formula  symmetry  theory  ΔE (PbFCl-type phase − this phase) [meV per atom]
cubic Zr-Ir-Bi compound ZrIrBi  F-43m  r²SCAN  246
NbCoSn  F-43m  r²SCAN  268